Calculated properties

vdW-DF3-opt1 gives the (11-20) surface plane of Mo2Ru5 (#166) (slab thickness = 6.7 Å) (remark: doubtful: it includes the strain energy of another functional's geometry) a surface energy σ of 3.0 J m-2. DFT-HSE06 predicts that the (11-20) surface plane of ScSH (#187) (slab thickness = 3.5 Å) has a surface energy σ of 0.7 J m-2. rVV10 gives a two-dimensional structure of CaPb2O2Cl2 (#12) (1 ML) a cleavage energy of 0.4 J m-2. BEEF-vdW predicts that Sr2Pt2SbAs3 (#38) has a density of states within about 0.4 eV of the Fermi energy of 0.338 states/eV per atom. DFT (LDA) gives the (11-20) surface plane of LaAg2Zn (#166) (slab thickness = 11.4 Å) a work function φ of 3.9 eV. optPBE-vdW predicts that a Co-on-Ni substitution (Co(Ni)) in V6IrNi (#200) (substituted fraction x = 1/4) has a density of states within about 0.4 eV of the Fermi energy of 1.032 states/eV per atom. HISS predicts that the (11-20) surface of ZnAlAsS (R3m) (7.8 Å film) has an IP of 6.5 eV. DFT-HSE06 predicts that the (010) surface plane of Y4N2Te3 (#12) (slab thickness = 4.0 Å) has a theoretical minimum direct band gap of 2.923 eV.